HSE06 on r²SCAN geometries gives an O atom (bonded to 2 In and 1 Ga; to 3 In and 1 Ga without the defect; 2.29 Å from the defect) at an O vacancy (charge 0; the missing O was bonded to 1 In and 2 Ga; nearest metals Ga at 1.7 Å, In at 2.0 Å, Ga at 2.1 Å, Ga at 3.0 Å and Zn at 3.3 Å) in amorphous InGaZnO4 (cooled at 270 K/ps) (remark: such values missed their lab check; a learned potential made the glass) a ¹⁷O quadrupole coupling constant (C_Q) of 4.36 MHz.